- SrLi2SiTe4 (space group I-42m), +0.8% biaxial strain in the (001) plane: HSE (remark: without LO-TO splitting) highest Γ-point phonon frequency 363 cm-1
- Cs2NaInBr2Cl4 (space group I4/mmm): GGA-PBEsol static ε_r 10.5
- Mg2SiSeS3 (space group P1): HSE calculated smallest direct gap 3.981 eV
- Ti2Co (space group I4/mcm): r²SCAN formation energy per atom -0.20 eV per atom
- Sr4N2HCl (space group R-3m): PET-MAD-S 1.6 (machine-learned potential) G_H 35.72 GPa, modulus of elasticity (Hill average) 85.11 GPa, second-order elastic constant C11 102.6 GPa, second-order elastic constant C12 26.37 GPa, second-order elastic constant C13 18.19 GPa, second-order elastic constant C33 85.70 GPa
- BaAg2Se2 (space group I4/mmm): MVS calculated bandgap 1.64 eV
- BiSbO4 (bismuth antimonate) (space group I41/a): PET-OMat-S+D3(BJ) (machine-learned potential) (remark: doubtful: the cell is unstable against strain in DFT) second-order elastic constant C11 192.6 GPa, second-order elastic constant C12 141.7 GPa, second-order elastic constant C13 77.95 GPa, second-order elastic constant C33 160.5 GPa, second-order elastic constant C44 23.05 GPa
- Sr3Al2O6 (space group I4/mmm): LAK hole effective mass (harmonic mean over directions) 1.104 m_e
- IrRhIn2 (space group P4/mmm): HSE (remark: without LO-TO splitting) highest Γ-point phonon frequency 202 cm-1
- 1T-platinum(IV) selenide (space group P-3m1), +1.5% uniaxial strain along [11-20]: DFT-LDA (remark: doubtful: it relaxed to a cell whose proportions differ from the given one's by over 8%; without LO-TO splitting) highest Γ-point phonon frequency 219 cm-1
- SnPbGe4S2Te4 (space group Cm): DFT-LDA (remark: doubtful: it includes the strain energy of another functional's geometry) ΔE_mix vs. P3m1 SnGe2STe2 and P3m1 PbGe2STe2 -0.693 meV atom⁻¹
- ReRh2Al3 (space group P4/mmm): PBEsol+SOC near-Fermi-level density of states (DOS, window half-width ≈ 0.4 eV) 0.516 states/eV per atom